4H-SiC (space group P63mc), Cl on C's site next to Mg on Si's site, 4H polytype, charge -1, on the C site with 4 Si at 1.88 to 1.90 Å and the Si site with 4 C at 1.88 to 1.89 Å, atom: Cl with 3 Si at 2.20 to 2.60 Å and 1 Mg at 2.30 Å, part of the defect / HSE06 ΔSCF on r2SCAN geometries (remark: such values missed their lab check, which had only other elements) / Cl 2p BE shift referenced to the chlorine-on-carbon defect with charge +3: -2.11 eV